Simulation summary

Task: estimate the PBE0-D3(BJ) on r2SCAN+rVV10 geometries result for the reaction Si-O + NH3 → Si-NH2 + H-O of one molecule with one Si-O bond in glassy SiO2 of low density (site selected as typical, Si–O distance 1.63 Å, first shell of 4 O for the attacked Si and 2 Si for the leaving O, Si–O–Si = 127°) (remark: barely checked against measurements; the glass is a bond-switching model; other bonds change too; probably about 0.2 eV too low, to judge by coupled cluster on molecules; includes the molecule's move from another atom, where it may react more easily).
Answer: activation barrier (from the molecule's lowest state beside the bond) 2.43 eV